Within optB86b-vdW, the (111) surface of Co1 Pt3 (Pm-3m) (film 6.6 angstroms in thickness) is found to have a net magnetic moment of 0.77 μB/atom. Within mBEEF, the (001) surface of CrSbS3 (Pnma) (6.3 Å film) is found to have a net magnetic moment of 0.60 μB/atom.